Calculated properties

Task: estimate the r²SCAN+DMFT at 600 K with a fixed double counting result for CoNbTe2 (space group P21/c) (double counting: fixed, bands: r2scan, kelvin: 600).
Answer: spectral weight on magnetic ions normalised to the total at the poorer edge of the DMFT energy gap, assigned 0 if there is no gap or a broad band sets it 0.00 %

Q: What does r2SCAN give for cubic Cu₃B₇O₁₃Br boracite?
A: The ρ is 4.31 g cm⁻³, the decomposition energy ΔEd (compound minus competing phases) is -3 meV per atom and the cohesion energy is 5.97 eV atom⁻¹.

Q: What does r2SCAN give for SrMg₂O₃ (space group Cmcm, #63)?
A: The magnetic moment is 0.00 μB per atom.

Q: What does r2SCAN give for NaMn₆N₉ (space group P6̄2m, #189)?
A: The cell volume per atom is 12.5 Å³ per atom.

Q: What does r2SCAN give for a (111)-oriented Hf₂Se₃ surface (space group Fddd, #70)?
A: The specific surface energy is 0.57 J/m^2.

Q: What does r²SCAN+rVV10 give for Sn2RuSe6 (space group C2/m)?
A: The ΔEf is -0.44 eV atom⁻¹.

Task: estimate the r2SCAN result for Sm2MnCo3Si4 (space group P-4m2) (remark: 4f moments left out).
Answer: largest atom-resolved magnetic moment 2.99 μ_B, volume magnetization μ0M 0.17 T, magnitude of the spin polarization at the Fermi level 13 % and magnetic energy difference ΔE = E_other − EFM (lowest-energy other order) 7 meV per magnetic atom

Task: estimate the r2SCAN result for SrCaSn₄ (space group P3̄m1, #164).
Answer: ΔEf -0.54 eV atom⁻¹

Q: What does r²SCAN+U give for Zn₃Fe₁₄O₂₄ (space group Imm2, #44)?
A: The K0 is 164 GPa.

Task: estimate the r2SCAN result for Mg₂Ga₂O₅ (space group C2, #5).
Answer: decomposition energy ΔEd (compound minus competing phases) 28 meV per atom and cohesion energy 5.08 eV atom⁻¹

Task: estimate the HSE06 result for Sr3SnSe4 (space group Pm-3m).
Answer: calculated VBM–CBM gap 0.83 eV

Q: What does r²SCAN+rVV10 give for InSnBSe5 (space group P3)?
A: The ρ is 5.42 g cm⁻³, the decomposition energy ΔEd (compound minus competing phases) is 49 meV per atom and the cohesion energy is 3.63 eV atom⁻¹.